Compound  Space group  Functional  Result
orthorhombic YNiO3  -  r2SCAN  share of the equilibrium shape on its main form of face 39 %
CdC2N4H8S2Br2  Pnma, No. 62  r2SCAN+rVV10  bulk modulus 17 GPa